Simulation summary

r²SCAN gives K2SrCeO4 in P2/m a mean Bader basin volume V_Bader of K of 19.8 Å³, a mean Bader basin volume V_Bader of Sr of 17.0 Å³, a mean Bader basin volume V_Bader of Ce of 16.5 Å³ and a mean Bader basin volume V_Bader of O of 17.0 Å³.
r²SCAN gives CsAc(HF2)2F2 in C2/c a hull distance of 54 meV atom⁻¹, an energy of cohesion of 4.51 eV/atom, a theoretical density of 5.32 g/cc and a ΔHf (incl. SOC) of -3.097 eV/atom.